First-principles data

* β-Si<sub>3</sub>N<sub>4</sub>, V<sub>N</sub>–P<sub>Si</sub> complex, charge -1, spin 1/2, on the N site with 3 Si at a mean 1.74 Å, about C1 symmetry, nucleus: N with 3 Si at 1.72 to 1.81 Å, 3.3 Å from the atom with the most spin: r²SCAN on HSE06 geometries (remark: this charge is never the stable one) ¹⁴N quadrupole coupling constant e²qQ/h -2.21 MHz, site spin magnetisation (Voronoi-cell integration) 0.047 electrons
* wurtzite GaN (P6<sub>3</sub>mc), Li<sub>Ga</sub>, charge 0, spin 1, about Cs symmetry, nucleus: N with 3 Ga at 1.89 to 1.91 Å and 1 Li at 1.91 Å, 3.4 Å from the atom with the most spin, mean of 2 alike: r²SCAN on HSE06 geometries ¹⁴N quadrupole coupling constant e²qQ/h -1.70 MHz, site spin magnetisation (Voronoi-cell integration) 0.089 electrons
* wurtzite AlN (P63mc), vacancy of Al, charge -1, spin 1, about Cs symmetry, nucleus: N with 4 Al at 1.89 to 1.93 Å, 2.88 Å from the atom with the most spin, mean of 3 alike: r²SCAN on HSE06 geometries ¹⁴N quadrupole coupling constant e²qQ/h 0.11 MHz, site spin magnetisation (Voronoi-cell integration) 0.037 electrons
* Si<sub>2</sub>N<sub>2</sub>O (Cmc2<sub>1</sub>), V<sub>Si</sub>–V<sub>O</sub> complex, charge -3, spin 1/2, about C1 symmetry, nucleus: N with 3 Si at 1.72 to 1.75 Å, 1.75 Å from the atom with the most spin: r²SCAN on HSE06 geometries ¹⁴N quadrupole coupling constant e²qQ/h -2.20 MHz, site spin magnetisation (Voronoi-cell integration) 0.064 electrons
* beta-Ga<sub>2</sub>O<sub>3</sub> (C2/m), N<sub>O</sub>–N<sub>O</sub> complex, charge -1, spin 1/2, on the O site with 3 Ga at a mean 1.87 Å and the O site with 3 Ga at a mean 1.87 Å, about C2h symmetry, nucleus: N with 3 Ga at 1.85 to 1.90 Å, part of the defect and with the most spin, mean of 2 alike: r²SCAN on HSE06 geometries (remark: this charge is never the stable one) ¹⁴N quadrupole coupling constant e²qQ/h 0.71 MHz, site spin magnetisation (Voronoi-cell integration) 0.479 electrons
* BN (F-43m), V<sub>N</sub>, charge 0, spin 1/2, about D2d symmetry, nucleus: N with 4 B at 1.56 Å, 2.9 Å from the atom with the most spin, mean of 2 alike: r²SCAN on HSE06 geometries ¹⁴N quadrupole coupling constant e²qQ/h -0.10 MHz, site spin magnetisation (Voronoi-cell integration) 0.000 electrons